Computed values

At the r2SCAN+rVV10 level, a surface O atom (bonded to 2 Al, and to Si of the adsorbate; 0.5 Å above the adsorbate-free surface's top heavy atom) beside reacted SiMe2(NMe2)2 (split into C4H12NSi (on Al and O) and C2H6N (on Al)) on clean (0001)-oriented α-Al$_2$O$_3$ surface (0.73 nm⁻² coverage) (remark: other products may be lower) shows a shortest bond length O-Al of 1.91 Å, a longest bond length O-Al of 2.06 Å and a bond length O-Si (to the adsorbate) of 1.69 Å.